Simulation summary

## Ga2AlP3 in P3m1, +1% biaxial strain in the (11-20) plane
PBE0@PBE results
theoretical smallest direct gap: 3.152 eV

## B1 barium selenide
HSE06@PBE results
theoretical smallest direct gap: 2.908 eV
observed: smallest direct gap = 3.66 eV (NaCl structure, 2 K, at X)

## Mg4SeTe3 in P3m1
revPBE results
theoretical smallest direct gap: 2.096 eV

## PbBrI, sheet
PBE results
theoretical smallest direct gap: 2.999 eV